Hf2InP (space group P63/mmc), +1.5% biaxial strain in the (0001) plane / HSE06 / electronic density of states near the Fermi level (within about 0.2 eV) 0.234 states/eV per atom
MoP (molybdenum phosphide) (space group P-6m2), (11-20)-plane biaxial strain: -1% / LDA / electronic density of states near the Fermi level (within about 0.2 eV) 0.411 states/eV per atom / Fermi velocity averaged over the Fermi surface 5.978 10⁵ m/s
Zr-Mn-Al compound Zr2Mn3Al (space group R-3m), at p = 5 GPa / r2SCAN / electronic density of states near the Fermi level (within about 0.2 eV) 0.797 states/eV per atom
V8Zn (space group I4/mmm), -0.5% uniaxial strain along [100] / r2SCAN (remark: doubtful: the average over energy may be far from the value at the Fermi level itself, and can even change the other way) / electronic density of states near the Fermi level (within about 0.2 eV) 1.169 states/eV per atom
Sr-Ag compound SrAg3 (space group Pmmn) / optB88-vdW / electronic density of states near the Fermi level (within about 0.2 eV) 0.374 states/eV per atom
Fe-Pt-Ni compound Fe2PtNi5 (space group Cmmm), (001)-plane biaxial strain: +0.5% / WC / electronic density of states near the Fermi level (within about 0.2 eV) 0.730 states/eV per atom / spin polarisation near the Fermi level -58.03 % / maximum spin magnetic moment on a single atom 2.900 Bohr magnetons
Ti-Ni-Ga compound TiNiGa (space group P-62m) / WC / electronic density of states near the Fermi level (within about 0.2 eV) 0.620 states/eV per atom
In3B2NAs4 (space group Imm2) / LDA / electronic density of states near the Fermi level (within about 0.2 eV) 0.173 states/eV per atom
CdAl8 (space group I4/mmm) / r2SCAN (remark: doubtful) / electronic density of states near the Fermi level (within about 0.2 eV) 0.308 states/eV per atom
HfNb3Si2Ge2 (space group Pm), +1.2% shear strain between [001] and [010] / PBEsol / electronic density of states near the Fermi level (within about 0.2 eV) 0.569 states/eV per atom / energy relative to the unstrained structure 0.956 meV per atom / shear stress τ 1.591 GPa
MoB3 (molybdenum boride) (space group R-3m) / rSCAN / electronic density of states near the Fermi level (within about 0.2 eV) 0.114 states/eV per atom
Ti-Bi compound Ti2Bi (space group I4/mmm), at p = 6 GPa / PBEsol / electronic density of states near the Fermi level (within about 0.2 eV) 1.109 states/eV per atom